Computed values

According to WC, tetragonal AgTi2 (No. 139) has a volume of 16.7 Å³ per atom.

At the GAM level, CsCl-type InPd shows a volume of 18.4 Å³ per atom.